DFT results

At the r2SCAN level, the Pd2W (1 0 0) surface (Immm) (5.5 Å thick layer) shows a surface energy of 2.21 J/m2.
According to PBEsol, the TiZrThO6 (0 1 0) surface (Cm) (7.8 Å thick layer) has a surface energy of 0.97 J/m2.
According to r2SCAN, the PtRhScY (1 1 0) surface (P4mm) (7.0 Å thick layer) has a surface energy of 1.33 J/m2.
At the r2SCAN level, the (100) surface of Zn3STe2 (Imm2) (12.4 Å film) shows a surface energy of 0.32 J/m2.
According to HSE06, a neutral missing bismuth atom (V_{Bi}) in Bi3Mg4 (I-43d) (simulation box of 28 atoms) has a density of states within about 0.4 eV of the Fermi level of 0.261 states/eV per atom.
According to rSCAN, the AlGa2InSe6 (1 1 0) surface (C2/c) (8.4 Å thick layer) has a calculated smallest direct gap of 1.738 eV.
At the HSE06+D3 level, orthorhombic silicon(IV) selenide (Ibam) (remark: doubtful: it relaxed to a cell whose proportions differ from the given one's by over 8%) shows a calculated band gap of 2.94 eV. Experiment gives SiSe2 (phase not stated) a band gap of 2.4 eV.
At the PET-MAD-S 1.6 (machine-learned potential) level, Sb substituting for Si (site 2 of 2) in Pd2Si (P31m) (1 in 9) shows a substitution energy of 0.85 eV.
According to HISS, the Pt2Nb (1 1 0) surface (Immm) (4.6 Å thick layer) has a work function of 4.76 eV.
At the r²SCAN+D3(BJ)+SOC level, a neutral H interstitial in HfPtGe (Pnma) (24-atom cell) shows a calculated gap between filled and empty levels of 0.000 eV.
According to LDA, L21 GaFe2Ti has a net magnetic moment of 0.21 μB/atom.
At the HSE06 level, the (10-10) surface of ZrTiSn (P-62m) (12.9 Å film) shows a calculated band gap of 0.00 eV.